* MgO in Fm-3m: PBEsol elastic constant C33 293 GPa, elastic constant C44 144 GPa, elastic constant C66 144 GPa [experimental value: C44 = 156 GPa (periclase, single crystal)]